scalar-relativistic r²SCAN gives a pair of neutral C and Lu atoms in vacuum (lowest-lying state found, rV(r)/(Z_1Z_2) in atomic units) (remark: not checked against measurements) a screening function (0.5 Å apart) of 0.0527, a screening function (0.6 Å apart) of 0.0352, a screening function (0.7 Å apart) of 0.0235, a screening function (0.8 Å apart) of 0.0154, a screening function (0.9 Å apart) of 0.00991 and a screening function (1 Å apart) of 0.00629.

LDA predicts that rutile TiO2 with 1 Mg for Ti and 1 O vacancy in 8 formula units (lowest arrangement found, (001) film at -2% biaxial strain, space group Cm, the ideal rutile cell's axes a ≤ b) (remark: the same calculation in PBEsol on the r2SCAN+rVV10 structure missed its lab check) has an optical permittivity along a of 6.25, an optical permittivity along b of 6.25 and an optical permittivity along c of 6.92.

r²SCAN+rVV10 predicts that AlN (wurtzite), Be content 16.7% and Si content 16.7% of cation sites (0 GPa, Al32Be8Si8N48 quasirandom supercell, single configuration, one polar domain) (remark: not checked against measurements) has an elastic constant C11 of 402 GPa, an elastic constant C12 of 127 GPa, an elastic constant C13 of 104 GPa, an elastic constant C33 of 390 GPa and an elastic constant C44 of 126 GPa.

r²SCAN predicts that an O atom (bonded to 1 Ga and 2 Zn; 1.80 Å from the defect) at interstitial H (charge -1; as a hydroxyl; nearest metals Zn at 2.1 Å, Ga at 2.4 Å, In at 2.5 Å, Zn at 2.6 Å and Zn at 2.7 Å) in a-InGaZnO4 (remark: not checked against measurements; a learned potential made the glass; metals trap two of the electrons, and in HSE06 such forms are almost never as stable as charge +1; includes a lasting rearrangement of the glass; without the cell's charged background, about 0.2 eV higher per unit of positive charge; with the core hole its sign may differ) has an initial-state O 1s binding-energy shift (relative to its element's mean in the defect-free film) of 0.26 eV and an initial-state O 1s binding-energy shift (relative to the same atom without the defect) of 0.44 eV.

r²SCAN+rVV10 predicts that initially bare rutile TiO2(110), after replacing 7.8 O per nm² by 2 Cl each (1.15 nm² cell) (remark: a rebuilt layer, which a real surface needn't reach; sensitive to the slab's thickness) has a highest occupied level of the slab's upper half (relative to vacuum) of -8.10 eV and a lowest unoccupied level of the slab's upper half (relative to vacuum) of -6.34 eV.

ωB97M-V//ωB97X-D3(BJ) gives the gas-phase dissociation Hf(OMe)4⁺ → Hf(OMe)3⁺ + OCH3 (remark: not checked against measurements) a dissociation energy at 0 K of 1.89 eV.

RPBE predicts that H2O on unpassivated NiSi(010) in Pnma notation (short axis = b) (molecular adsorption, coverage 0.89 nm⁻²) (remark: not checked against measurements; the thin slab distorts; the surface is metastable, as it has a lower form) has an adsorption energy (negative if bound) of -0.27 eV.

ωB97M-V/SMD//B3LYP-D4 gives the second intermediate in the aqueous cleavage of the Si-O bond of Si(OH)F2-OH by HF with H3O⁺ (3 further explicit waters, etchant at 1 mol/L, its parts already together, associative path; at this point: adduct) a Si-O Wiberg bond order (bond to the leaving group) of 0.43, an intrinsic atomic orbital charge on the central Si of 2.05 e and an intrinsic atomic orbital charge on the leaving O of -0.71 e.